Relaxed structures from a DFT study of interstitial H at the Frank partial of vacancy type in Si (Fd-3m)

They can include metastable forms and reference structures, such as a clean host or a free molecule. Learned potentials proposed many of the starting structures, and made any amorphous part.

The defect in the dipole's cell (HSi616, net moment 1 μB), relaxed in r2SCAN:
617
Lattice="21.269 -20.057 -2.2998 19.0102 20.057 1.6686 0 0 15.3992" pbc="T T T"
Si 31.858 -7.069 -0.559
Si 34.038 -6.074 -0.583
Si 34.056 -3.686 -0.604
Si 29.563 -3.217 -0.595
Si 36.279 -2.796 -0.622
Si 22.992 -13.388 -0.36
Si 23.022 -11.037 -0.364
Si 29.711 -10.606 -0.447
Si 25.249 -10.17 -0.394
Si 25.28 -7.814 -0.394
Si 20.734 -7.297 -0.356
Si 27.468 -6.823 -0.435
Si 20.729 -4.99 -0.352
Si 27.488 -4.455 -0.416
Si 22.93 -4.214 -0.362
Si 18.595 -1.136 -0.365
Si 18.433 -17.278 -0.337
Si 20.706 -16.525 -0.345
Si 20.736 -14.175 -0.339
Si 16.181 -13.319 -0.299
Si 16.195 -10.955 -0.291
Si 18.478 -10.34 -0.327
Si 18.495 -8.021 -0.335
Si 14.016 -6.874 -0.29
Si 14.034 -4.541 -0.326
Si 16.34 -4.168 -0.343
Si 22.761 -1.933 -0.292
Si 11.755 -9.702 -0.187
Si 11.727 -7.316 -0.159
Si 24.871 -1.111 -0.223
Si 7.353 -6.046 -0.079
Si 24.859 1.158 -0.125
Si 7.387 -3.63 -0.04
Si 9.658 -2.883 -0.045
Si 2.814 -0.382 0.043
Si 27.142 1.388 0.025
Si 7.308 0.439 0.132
Si 9.544 -0.348 0.243
Si 30.734 0.344 1.048
Si 32.966 -0.438 1.188
Si 30.735 -3.921 1.326
Si 32.909 -2.882 1.302
Si 13.177 -1.365 1.278
Si 39.698 -0.382 1.304
Si 37.451 0.393 1.278
Si 30.724 -6.343 1.373
Si 15.456 -1.139 1.434
Si 30.611 2.918 1.369
Si 32.882 3.658 1.369
Si 32.916 6.082 1.412
Si 26.366 -13.26 1.538
Si 26.393 -10.885 1.526
Si 28.575 -9.889 1.485
Si 28.611 -7.502 1.479
Si 24.12 -7.141 1.538
Si 26.305 -3.865 1.531
Si 15.434 1.126 1.53
Si 28.535 7.411 1.526
Si 28.509 9.782 1.541
Si 21.856 -17.288 1.577
Si 24.114 -16.49 1.57
Si 17.313 -14.125 1.617
Si 24.137 -14.128 1.562
Si 19.591 -13.424 1.591
Si 19.618 -11.085 1.593
Si 21.873 -10.317 1.565
Si 15.104 -10.093 1.642
Si 21.893 -7.985 1.564
Si 15.103 -7.748 1.628
Si 17.393 -7.242 1.593
Si 17.416 -4.944 1.582
Si 24.117 -4.813 1.555
Si 19.634 -4.227 1.576
Si 12.963 -3.652 1.597
Si 19.61 -1.921 1.567
Si 21.752 -1.15 1.629
Si 17.542 1.947 1.605
Si 26.257 6.913 1.622
Si 24.076 10.983 1.621
Si 24.09 13.344 1.628
Si 12.83 -10.642 1.716
Si 26.073 -1.573 1.709
Si 21.708 1.151 1.679
Si 17.357 4.225 1.68
Si 23.94 4.189 1.667
Si 12.772 4.416 1.74
Si 26.241 4.576 1.657
Si 19.556 5.004 1.672
Si 19.545 7.31 1.678
Si 14.99 7.8 1.715
Si 21.783 8.039 1.659
Si 15.021 10.159 1.715
Si 21.796 10.358 1.653
Si 17.248 11.038 1.687
Si 17.277 13.39 1.682
Si 19.531 14.185 1.663
Si 19.56 16.535 1.669
Si 21.832 17.291 1.662
Si 8.406 -6.981 1.834
Si 10.653 -6.363 1.791
Si 10.658 -3.945 1.838
Si 23.851 1.916 1.779
Si 12.8 6.792 1.754
Si 10.563 10.586 1.767
Si 3.972 -3.551 1.912
Si 6.242 -2.798 1.901
Si 3.989 2.799 1.945
Si 10.69 3.142 1.933
Si 6.226 3.657 1.936
Si 6.236 6.051 1.91
Si 8.415 7.048 1.878
Si 6.19 -0.387 2.03
Si 27.687 0.135 2.016
Si 3.953 0.407 1.981
Si 10.564 0.679 2.225
Si 29.722 -0.674 2.931
Si 12.605 -0.117 3.145
Si 34.078 0.4 3.14
Si 34.044 -3.66 3.234
Si 29.589 -3.147 3.232
Si 36.277 -2.793 3.226
Si 36.314 -0.398 3.191
Si 31.862 -7.069 3.295
Si 34.036 -6.057 3.261
Si 34.023 2.816 3.275
Si 36.293 3.567 3.264
Si 29.615 3.977 3.344
Si 29.712 -10.605 3.403
Si 27.477 -6.8 3.414
Si 27.507 -4.421 3.429
Si 16.452 -1.901 3.379
Si 14.226 1.581 3.45
Si 29.617 6.403 3.396
Si 31.862 7.025 3.355
Si 18.432 -17.279 3.514
Si 20.706 -16.525 3.505
Si 20.736 -14.174 3.511
Si 22.992 -13.385 3.49
Si 23.024 -11.033 3.485
Si 18.475 -10.342 3.523
Si 25.253 -10.162 3.455
Si 18.492 -8.024 3.515
Si 25.286 -7.803 3.455
Si 20.731 -7.3 3.493
Si 20.724 -4.993 3.499
Si 14.032 -4.546 3.522
Si 16.338 -4.17 3.506
Si 22.924 -4.218 3.489
Si 18.595 -1.138 3.482
Si 18.549 1.162 3.533
Si 25.167 10.121 3.539
Si 27.435 10.694 3.479
Si 16.178 -13.323 3.551
Si 16.193 -10.96 3.558
Si 14.014 -6.88 3.558
Si 22.753 -1.938 3.558
Si 24.862 -1.117 3.629
Si 20.691 1.934 3.595
Si 27.314 3.675 3.58
Si 13.973 3.864 3.639
Si 20.649 4.24 3.594
Si 16.162 4.815 3.615
Si 22.865 4.962 3.592
Si 16.158 7.142 3.632
Si 22.883 7.26 3.582
Si 25.17 7.776 3.552
Si 18.383 7.992 3.607
Si 18.4 10.324 3.607
Si 13.882 10.873 3.648
Si 20.652 11.098 3.582
Si 13.91 13.247 3.638
Si 20.678 13.437 3.584
Si 16.133 14.13 3.611
Si 22.954 14.143 3.56
Si 16.154 16.495 3.603
Si 18.41 17.297 3.597
Si 11.754 -9.712 3.659
Si 11.724 -7.324 3.689
Si 24.837 1.149 3.729
Si 11.664 7.484 3.691
Si 11.701 9.873 3.686
Si 7.35 -6.038 3.77
Si 7.386 -3.626 3.81
Si 9.657 -2.882 3.804
Si 9.557 6.317 3.801
Si 2.814 -0.382 3.894
Si 0.566 0.391 3.869
Si 27.114 1.382 3.886
Si 7.362 2.873 3.864
Si 9.545 3.888 3.852
Si 7.308 0.439 3.982
Si 9.544 -0.348 4.093
Si 30.732 0.357 4.92
Si 32.965 -0.432 5.039
Si 13.179 -1.366 5.127
Si 37.45 0.393 5.129
Si 30.719 -6.329 5.216
Si 30.731 -3.895 5.164
Si 32.91 -2.872 5.156
Si 39.698 -0.381 5.154
Si 30.612 2.904 5.228
Si 32.88 3.652 5.219
Si 28.574 -9.886 5.333
Si 28.612 -7.496 5.326
Si 15.457 -1.139 5.283
Si 32.914 6.074 5.262
Si 28.548 7.356 5.347
Si 21.855 -17.288 5.428
Si 24.114 -16.49 5.42
Si 24.137 -14.127 5.411
Si 19.59 -13.424 5.441
Si 26.366 -13.259 5.387
Si 19.618 -11.085 5.442
Si 26.394 -10.883 5.374
Si 21.873 -10.317 5.415
Si 21.893 -7.985 5.413
Si 17.391 -7.243 5.442
Si 24.12 -7.14 5.387
Si 17.413 -4.945 5.432
Si 24.119 -4.813 5.403
Si 19.631 -4.228 5.426
Si 26.309 -3.864 5.378
Si 12.963 -3.652 5.445
Si 19.605 -1.922 5.417
Si 15.435 1.126 5.38
Si 28.516 9.747 5.375
Si 17.312 -14.125 5.467
Si 15.103 -10.094 5.491
Si 15.102 -7.75 5.478
Si 21.747 -1.151 5.478
Si 21.699 1.149 5.532
Si 17.544 1.946 5.455
Si 17.357 4.223 5.53
Si 23.944 4.184 5.515
Si 26.248 4.567 5.505
Si 19.556 5.003 5.522
Si 26.261 6.903 5.469
Si 19.545 7.309 5.528
Si 21.781 8.039 5.509
Si 21.795 10.358 5.502
Si 17.249 11.038 5.537
Si 24.075 10.982 5.47
Si 24.089 13.345 5.477
Si 17.278 13.39 5.532
Si 19.532 14.185 5.513
Si 19.56 16.535 5.519
Si 21.832 17.292 5.512
Si 12.829 -10.644 5.566
Si 10.653 -6.364 5.638
Si 26.065 -1.577 5.561
Si 23.841 1.913 5.634
Si 12.773 4.413 5.588
Si 12.801 6.789 5.602
Si 14.991 7.798 5.565
Si 15.023 10.156 5.566
Si 10.565 10.585 5.619
Si 8.406 -6.984 5.673
Si 10.658 -3.946 5.687
Si 8.416 7.049 5.728
Si 3.972 -3.551 5.762
Si 6.242 -2.798 5.752
Si 3.953 0.407 5.83
Si 3.989 2.8 5.795
Si 10.69 3.141 5.782
Si 6.226 3.658 5.786
Si 6.237 6.051 5.76
Si 6.191 -0.387 5.881
Si 27.682 0.125 5.866
Si 10.565 0.677 6.075
Si 29.717 -0.682 6.786
Si 36.313 -0.398 7.042
Si 12.605 -0.119 6.994
Si 34.075 0.398 6.993
Si 31.865 -7.076 7.131
Si 34.037 -6.058 7.108
Si 34.046 -3.661 7.084
Si 29.589 -3.155 7.084
Si 36.278 -2.794 7.077
Si 34.022 2.815 7.127
Si 36.292 3.567 7.115
Si 29.712 -10.606 7.25
Si 16.453 -1.9 7.229
Si 29.616 3.97 7.203
Si 29.617 6.397 7.247
Si 31.861 7.022 7.203
Si 22.993 -13.385 7.339
Si 23.024 -11.033 7.334
Si 25.253 -10.163 7.305
Si 25.286 -7.803 7.304
Si 20.731 -7.3 7.342
Si 27.477 -6.801 7.264
Si 20.723 -4.994 7.347
Si 27.505 -4.423 7.278
Si 22.923 -4.219 7.337
Si 18.596 -1.137 7.334
Si 14.225 1.58 7.3
Si 27.436 10.69 7.309
Si 18.43 -17.277 7.366
Si 20.705 -16.524 7.356
Si 20.737 -14.174 7.36
Si 16.178 -13.322 7.401
Si 16.193 -10.958 7.408
Si 18.475 -10.342 7.372
Si 18.492 -8.023 7.364
Si 14.015 -6.876 7.407
Si 14.033 -4.543 7.372
Si 16.339 -4.168 7.357
Si 22.747 -1.939 7.408
Si 18.548 1.162 7.386
Si 20.691 1.934 7.45
Si 27.314 3.668 7.433
Si 20.651 4.24 7.443
Si 22.867 4.961 7.439
Si 22.884 7.259 7.43
Si 25.172 7.774 7.398
Si 25.168 10.12 7.385
Si 20.652 11.098 7.432
Si 20.678 13.436 7.433
Si 22.954 14.143 7.41
Si 18.409 17.298 7.446
Si 11.754 -9.705 7.506
Si 11.726 -7.319 7.538
Si 24.854 -1.119 7.48
Si 13.973 3.864 7.489
Si 16.162 4.813 7.465
Si 16.159 7.139 7.481
Si 11.667 7.48 7.54
Si 18.383 7.991 7.457
Si 11.705 9.866 7.533
Si 18.4 10.324 7.457
Si 13.881 10.877 7.494
Si 13.908 13.255 7.482
Si 16.133 14.132 7.46
Si 16.153 16.496 7.452
Si 7.353 -6.047 7.617
Si 24.836 1.147 7.581
Si 7.387 -3.631 7.659
Si 9.658 -2.884 7.654
Si 2.815 -0.382 7.743
Si 0.568 0.391 7.718
Si 27.115 1.373 7.735
Si 7.362 2.873 7.714
Si 9.545 3.887 7.701
Si 9.558 6.316 7.65
Si 7.309 0.438 7.831
Si 9.544 -0.349 7.943
Si 30.722 0.337 8.777
Si 32.961 -0.441 8.89
Si 30.743 -3.938 8.997
Si 32.909 -2.886 9.009
Si 13.178 -1.366 8.977
Si 39.7 -0.382 9.003
Si 37.454 0.394 8.977
Si 30.728 -6.355 9.055
Si 15.456 -1.139 9.134
Si 30.609 2.906 9.095
Si 32.878 3.653 9.07
Si 32.913 6.077 9.112
Si 26.365 -13.261 9.236
Si 26.393 -10.886 9.224
Si 28.575 -9.892 9.181
Si 28.612 -7.505 9.173
Si 24.119 -7.142 9.236
Si 26.304 -3.87 9.226
Si 15.433 1.126 9.23
Si 28.539 7.396 9.175
Si 28.509 9.772 9.213
Si 21.856 -17.289 9.277
Si 24.114 -16.491 9.269
Si 17.313 -14.121 9.318
Si 24.136 -14.129 9.261
Si 19.591 -13.423 9.29
Si 19.619 -11.084 9.291
Si 21.873 -10.318 9.264
Si 15.108 -10.084 9.34
Si 21.893 -7.985 9.262
Si 15.105 -7.741 9.326
Si 17.396 -7.238 9.292
Si 17.417 -4.941 9.282
Si 24.116 -4.815 9.251
Si 19.636 -4.225 9.276
Si 12.963 -3.653 9.296
Si 19.608 -1.92 9.269
Si 21.75 -1.149 9.331
Si 17.541 1.946 9.306
Si 26.261 6.907 9.317
Si 24.077 10.982 9.318
Si 24.09 13.344 9.326
Si 12.834 -10.63 9.414
Si 26.055 -1.582 9.411
Si 21.707 1.151 9.385
Si 17.358 4.224 9.38
Si 23.945 4.187 9.364
Si 12.773 4.414 9.439
Si 26.248 4.569 9.354
Si 19.557 5.003 9.371
Si 19.546 7.31 9.377
Si 14.991 7.798 9.413
Si 21.783 8.039 9.358
Si 15.023 10.157 9.412
Si 21.797 10.357 9.351
Si 17.248 11.038 9.386
Si 17.278 13.39 9.381
Si 19.532 14.185 9.363
Si 19.56 16.535 9.368
Si 21.832 17.291 9.362
Si 8.408 -6.986 9.527
Si 10.654 -6.364 9.489
Si 10.658 -3.946 9.537
Si 23.85 1.915 9.49
Si 12.801 6.79 9.453
Si 10.566 10.581 9.46
Si 3.973 -3.552 9.611
Si 6.242 -2.8 9.601
Si 3.99 2.799 9.644
Si 10.69 3.141 9.633
Si 6.226 3.658 9.635
Si 6.236 6.051 9.609
Si 8.416 7.048 9.575
Si 6.191 -0.388 9.73
Si 27.676 0.112 9.718
Si 3.953 0.406 9.68
Si 10.564 0.677 9.925
Si 29.687 -0.825 10.567
Si 12.604 -0.119 10.845
Si 34.079 0.396 10.837
Si 34.055 -3.685 10.925
Si 29.57 -3.241 10.904
Si 36.279 -2.795 10.925
Si 36.316 -0.398 10.888
Si 31.859 -7.071 10.99
Si 34.038 -6.074 10.954
Si 34.013 2.821 10.982
Si 36.288 3.568 10.968
Si 29.592 4.087 11.01
Si 31.866 7.041 11.049
Si 29.711 -10.606 11.101
Si 27.467 -6.828 11.112
Si 27.488 -4.463 11.123
Si 16.453 -1.9 11.08
Si 29.606 6.471 11.072
Si 18.432 -17.281 11.213
Si 20.705 -16.526 11.204
Si 20.735 -14.176 11.21
Si 22.99 -13.389 11.189
Si 23.02 -11.038 11.184
Si 18.487 -10.327 11.222
Si 25.248 -10.172 11.155
Si 18.501 -8.012 11.214
Si 25.278 -7.817 11.153
Si 20.739 -7.292 11.193
Si 20.73 -4.986 11.198
Si 14.034 -4.543 11.222
Si 16.34 -4.168 11.207
Si 22.93 -4.212 11.188
Si 18.595 -1.137 11.184
Si 18.548 1.162 11.236
Si 14.224 1.581 11.15
Si 25.172 7.777 11.247
Si 25.168 10.122 11.235
Si 27.437 10.686 11.164
Si 16.2 -13.288 11.251
Si 16.207 -10.933 11.258
Si 14.016 -6.876 11.258
Si 22.756 -1.932 11.261
Si 24.864 -1.111 11.337
Si 20.69 1.935 11.299
Si 27.314 3.684 11.286
Si 13.973 3.864 11.34
Si 20.651 4.241 11.293
Si 16.162 4.815 11.315
Si 22.867 4.963 11.288
Si 16.158 7.142 11.331
Si 22.885 7.261 11.28
Si 18.383 7.992 11.307
Si 18.4 10.324 11.306
Si 13.881 10.873 11.342
Si 20.653 11.097 11.281
Si 13.91 13.247 11.327
Si 20.679 13.436 11.283
Si 16.133 14.13 11.309
Si 22.955 14.142 11.259
Si 16.154 16.495 11.301
Si 18.41 17.297 11.295
Si 11.756 -9.704 11.359
Si 11.726 -7.318 11.389
Si 24.865 1.156 11.431
Si 11.664 7.484 11.39
Si 11.701 9.872 11.383
Si 7.353 -6.046 11.469
Si 7.387 -3.631 11.509
Si 9.658 -2.884 11.504
Si 9.557 6.317 11.5
Si 2.815 -0.382 11.593
Si 0.568 0.391 11.568
Si 27.151 1.383 11.588
Si 7.362 2.873 11.563
Si 9.545 3.888 11.551
Si 7.308 0.438 11.681
Si 9.544 -0.349 11.793
Si 30.747 -0.083 12.564
Si 33.031 -0.518 12.732
Si 13.178 -1.366 12.827
Si 37.451 0.391 12.828
H 30.488 1.656 12.839
Si 30.716 -6.339 12.916
Si 30.725 -3.911 12.866
Si 32.937 -2.929 12.858
Si 39.698 -0.382 12.853
Si 32.92 3.728 12.928
Si 28.574 -9.892 13.033
Si 28.61 -7.507 13.026
Si 15.456 -1.139 12.984
Si 30.596 3.337 12.984
Si 32.94 6.128 12.963
Si 28.543 7.386 13.048
Si 21.856 -17.289 13.126
Si 24.114 -16.491 13.119
Si 24.136 -14.129 13.111
Si 19.592 -13.422 13.141
Si 26.365 -13.262 13.087
Si 19.62 -11.083 13.142
Si 26.392 -10.887 13.074
Si 21.874 -10.317 13.115
Si 21.894 -7.984 13.113
Si 17.397 -7.236 13.142
Si 24.121 -7.141 13.087
Si 17.418 -4.94 13.132
Si 24.122 -4.812 13.102
Si 19.637 -4.224 13.126
Si 26.314 -3.869 13.077
Si 12.963 -3.653 13.146
Si 19.609 -1.919 13.119
Si 15.433 1.126 13.08
Si 28.513 9.765 13.074
Si 17.314 -14.12 13.166
Si 15.111 -10.08 13.193
Si 15.107 -7.739 13.179
Si 21.751 -1.148 13.182
Si 21.71 1.152 13.23
Si 17.541 1.947 13.156
Si 17.358 4.225 13.23
Si 23.942 4.19 13.215
Si 26.243 4.581 13.203
Si 19.557 5.004 13.221
Si 26.259 6.916 13.169
Si 19.545 7.31 13.227
Si 21.783 8.039 13.208
Si 21.796 10.358 13.201
Si 17.248 11.038 13.236
Si 24.077 10.982 13.169
Si 24.09 13.344 13.176
Si 17.277 13.39 13.232
Si 19.532 14.184 13.213
Si 19.56 16.535 13.218
Si 21.833 17.291 13.212
Si 12.837 -10.624 13.268
Si 10.654 -6.363 13.339
Si 26.081 -1.577 13.258
Si 23.854 1.918 13.331
Si 12.772 4.416 13.289
Si 12.8 6.792 13.303
Si 14.99 7.8 13.264
Si 15.021 10.159 13.264
Si 10.563 10.584 13.315
Si 8.408 -6.986 13.378
Si 10.658 -3.946 13.387
Si 8.415 7.048 13.426
Si 3.973 -3.552 13.461
Si 6.243 -2.8 13.451
Si 3.954 0.406 13.53
Si 3.99 2.799 13.494
Si 10.69 3.142 13.482
Si 6.226 3.657 13.485
Si 6.236 6.05 13.459
Si 6.191 -0.388 13.58
Si 27.712 0.117 13.563
Si 10.564 0.678 13.775
Si 29.699 -0.79 14.507
Si 36.312 -0.399 14.741
Si 12.604 -0.118 14.694
Si 34.074 0.396 14.688
Si 34.022 2.821 14.825
Si 36.294 3.569 14.813
Si 16.453 -1.899 14.929
Si 31.868 7.049 14.91
Si 14.224 1.581 15
Si 29.588 4.123 14.973
Si 29.604 6.498 14.988
Si 27.437 10.688 15.02
Si 18.55 1.163 15.084
Si 20.693 1.935 15.145
Si 27.306 3.692 15.132
Si 20.65 4.241 15.143
Si 22.866 4.963 15.139
Si 22.884 7.262 15.13
Si 25.171 7.779 15.1
Si 25.167 10.123 15.087
Si 20.653 11.097 15.132
Si 20.678 13.436 15.133
Si 22.955 14.142 15.11
Si 18.41 17.297 15.146
Si 13.973 3.865 15.189
Si 16.162 4.816 15.165
Si 16.158 7.142 15.181
Si 11.664 7.484 15.24
Si 18.383 7.992 15.157
Si 11.701 9.872 15.235
Si 18.4 10.325 15.156
Si 13.88 10.875 15.195
Si 13.907 13.251 15.183
Si 16.132 14.131 15.159
Si 16.153 16.495 15.151
Si 0.567 0.39 15.418
Si 7.362 2.873 15.413
Si 9.545 3.888 15.401
Si 9.557 6.317 15.35
